Computed values

CaZn<sub>2</sub>N<sub>2</sub> (P2/m, monoclinic) by r2SCAN => average nearest-neighbor distance at the 16-coordinate Ca site 2.953 Å